formula & symmetry & system & functional & remark & result \\
\hline
vanadium(III) nitride & #194 & P = 9 GPa & r²SCAN & doubtful & mean Fermi velocity 2.516 10⁵ m/s \\
NbW$_{2}$IrO$_{8}$ & #65 & shear strain of +2.25% between the [100] and [010] directions & GGA-PBE & - & mean distance to the nearest neighbour 1.990 Å; shortest distance from Nb to its first shell of neighbours 2.044 Å; longest distance from Nb to its first shell of neighbours 2.053 Å \\